Calculated properties

According to PBE0-D3(BJ)/SMD//B3LYP-D4, Si–Si bond rupture in aqueous medium with F⁻ as the etching species (silicon represented by the cluster Si(SiH3)(OH)F–SiH3) (plus 3 explicit H2O, etchant conc. 1 M, proceeding associatively) (remark: this method missed its lab check; in ωB97M-V/SMD it lies below a neighboring minimum, so is no barrier from that side) has a ΔG‡(TS1) vs. separated reactants (Si–F formation, 25 °C) of 17.3 kJ mol⁻¹.

According to r2SCAN+rVV10, the reaction 1/2 H2(g) → H(surface) on clean Ir(100) surface after uptake of 27.2 H atoms/nm² (surface area of 1.18 nm² per cell) (remark: this method missed its lab check) has a mean energy of reaction for building up this coverage from zero of -0.58 eV and a mean energy of reaction for raising the coverage from 20.4 per nm² to this value of -0.21 eV.

According to r2SCAN+rVV10, the reaction Hf(NEtMe)4 → C12H31HfN4* + H* (by C-H scission; Hf(NEtMe)4 = tetrakis(ethylmethylamido)hafnium) at a full inhibitor layer of ethanol (bound by EtOH → C2H5O* + ½ H2; 6.7 per nm²) on bare W(110) slab (A = 1.48 nm² per cell) (remark: not checked against measurements; an unconfirmed saddle; the inhibitors move aside, over an unknown barrier) has an apparent activation energy relative to the separated reactants of 1.81 eV, a transition-state energy relative to the adsorbed state of 2.63 eV and a ΔETS = ETS(with inhibitor) − ETS(without inhibitor), best site on each surface of 5.22 eV.

At the B3LYP-D4/C-PCM with no outer waters level, the aqueous species Co(C2H6O7P2)(H2O)4⁺ (octahedral, singlet, ligand bound by 2 phosphoryl O, protonated at alcohol O and phosphoryl O ×2; ligand, in any protonation state: 1-hydroxyethane-1,1-diphosphonate) shows a bond length from Co to the ligand's phosphoryl O of 1.891 Å, a r_min(Co–O_water) of 1.924 Å and a largest Co–Ow bond distance of 1.942 Å.